First-principles data

Rb3MgH5 (I4/mcm), Zn substituting for Mg, 1 in 4
functional: DFT-r2SCAN
lattice constant a: 7.879 Å
lattice constant c: 12.12 Å
mean distance from the doped site to its 4 nearest neighbours: 1.657 Å
change in volume per atom: -1.617 %

triclinic ordered Ge0.4Si0.6C (P1, triclinic), indium incorporated on the germanium sublattice (next to 1 C), 1 in every 8 substituted
functional: DFT-r2SCAN
lattice constant a: 3.051 Å
lattice constant b: 4.516 Å
lattice constant c: 8.629 Å
mean distance from the doped site to its nearest neighbour: 2.179 Å
change in volume per atom: 1.109 %

wurtz-stannite CdCu2SiS4, iron incorporated on the silicon sublattice, 1 in every 4 substituted
functional: DFT-r2SCAN
lattice constant a: 7.611 Å
lattice constant b: 6.467 Å
lattice constant c: 6.261 Å
mean distance from the doped site to its 4 nearest neighbours: 2.248 Å
change in volume per atom: 0.778 %

orthorhombic ordered Sc0.4Ga0.2Al0.4N (Imm2, orthorhombic)
functional: DFT-HSE06
lattice constant a: 3.244 Å
lattice constant b: 3.244 Å
lattice constant c: 23.04 Å

orthorhombic Ga4AgIr3Sr2 (C222, orthorhombic)
functional: DFT-PBEsol
lattice constant a: 6.073 Å
lattice constant b: 6.083 Å
lattice constant c: 10.37 Å

trigonal ordered Ga0.625Al0.375Te0.125Se0.875 (P3m1, trigonal), antimony incorporated on the selenium sublattice (site 4 of 7), 14.3% Sb doping
functional: r2SCAN+D3(BJ)
lattice constant a: 3.781 Å
lattice constant c: 33.30 Å
mean distance from the doped site to its 3 nearest neighbours: 2.725 Å
change in volume per atom: 1.521 %

MgZnMo2O8 (P2), Ta substituting for Mo (site 1 of 2), 1 in 4
functional: DFT-r2SCAN
lattice constant a: 4.673 Å
lattice constant b: 5.711 Å
lattice constant c: 4.943 Å
mean distance from the doped site to its 4 nearest neighbours: 1.921 Å
change in volume per atom: 0.841 %

orthorhombic ordered Cd0.8Zn0.2Se0.4Te0.6 (Imm2, orthorhombic)
functional: DFT-HSE06
lattice constant a: 4.464 Å
lattice constant b: 4.465 Å
lattice constant c: 31.54 Å
density: 5.577 g/cm³
mean distance to the nearest neighbour: 2.706 Å
shortest distance between two atoms: 2.677 Å

At, substitutional tellurium impurity in a sheet, 1 in every 32 substituted
functional: DFT-r2SCAN
remark: doubtful: the cells may differ in a second way, such as a distortion that only some of them made, so their differences needn't come from the stated change
lattice constant a: 4.659 Å
lattice constant b: 10.37 Å
mean distance from the doped site to its 4 nearest neighbours: 3.316 Å
change in area per atom: 3.378 %

TaHg3 (Pm-3m), Pb substituting for Hg, 8.33% Pb
functional: DFT-r2SCAN
lattice constant a: 4.328 Å
mean distance from the doped site to its 12 nearest neighbours: 3.090 Å
change in volume per atom: 1.584 %

Si-III, substitutional molybdenum impurity, 1 in every 64 substituted
functional: DFT-r2SCAN
lattice constant a: 6.643 Å
mean distance from the doped site to its 4 nearest neighbours: 2.475 Å
change in volume per atom: -0.178 %

tetragonal Sn2CdBeAs4 (I-4, tetragonal)
functional: DFT-r2SCAN
lattice constant a: 5.849 Å
lattice constant c: 11.76 Å

rhombohedral AlZn2Y4Mg (R-3m, rhombohedral), lanthanum incorporated on the yttrium sublattice (14-fold site), 1 in every 16 substituted
functional: DFT-r2SCAN
lattice constant a: 5.163 Å
lattice constant c: 25.36 Å
mean distance from the doped site to its 14 nearest neighbours: 3.424 Å
change in volume per atom: 1.058 %

orthorhombic SnCa2O4 (Pbam, orthorhombic), boron incorporated on the tin sublattice, 1 in every 4 substituted
functional: DFT-r2SCAN
lattice constant a: 5.809 Å
lattice constant b: 9.332 Å
lattice constant c: 3.326 Å
mean distance from the doped site to its 6 nearest neighbours: 2.107 Å
change in volume per atom: -1.283 %

cubic PdPt7 (Fm-3m, cubic), gold incorporated on the platinum sublattice (next to 12 Pt), 1 in every 28 substituted
functional: DFT-r2SCAN
lattice constant a: 7.879 Å
mean distance from the doped site to its 12 nearest neighbours: 2.803 Å
change in volume per atom: 0.455 %

triclinic CaAsSe3 (P1, triclinic)
functional: DFT-PBEsol
lattice constant a: 5.705 Å
lattice constant b: 5.805 Å
lattice constant c: 8.218 Å